At the PBEsol level, tetragonal InBN$_{2}$ in P$\bar{4}$m2 shows a computed band gap of 0.77 eV.

According to PBE, a (10$\bar{1}$1)-oriented surface of rhombohedral Pt$_{3}$Pd$_{2}$ in R$\bar{3}$m (t$_{film}$ = 7.1 Å) has a computed band gap of 0.00 eV.

At the LDA level, a (100)-oriented surface of orthorhombic PtPdSn$_{8}$ in C222 (t$_{film}$ = 13.1 Å) shows a density of states within about 0.2 eV of the Fermi energy of 0.519 states/eV per atom.

At the PBE level, cubic ordered Hf$_{0.5}$Zr$_{0.5}$W$_{2}$ in F$\bar{4}$3m shows a formation energy of -0.16 eV atom⁻¹.

At the HSE06 level, a (110)-oriented surface of zinc-blende CuCl (t$_{film}$ = 7.5 Å) shows a valence band maximum below the vacuum level of 6.50 eV.

According to PBEsol, BaCa2As2 in Cmc21 has a directionally averaged hole effective mass (harmonic mean) of 0.359 mₑ, a Voigt–Reuss–Hill shear modulus of 21.01 GPa and an E$_{Hill}$ of 53.45 GPa.

At the PET-OMAD-S (machine-learned potential) level, Al2PAs in Pmn21 shows a Voigt–Reuss–Hill shear modulus of 38.83 GPa, an E$_{Hill}$ of 99.41 GPa, a Poisson's ratio (Hill) of 0.280, a H$_{V}$ (empirical estimate) of 5.864 GPa, a polycrystalline longitudinal sound velocity of 6.435 km/s and a polycrystalline transverse sound velocity of 3.557 km/s.

According to PBEsol, a (11$\bar{2}$0)-oriented surface of hexagonal CaCdAsBr in P$\bar{6}$m2 (t$_{film}$ = 4.8 Å) has a computed minimum direct band gap of 1.970 eV.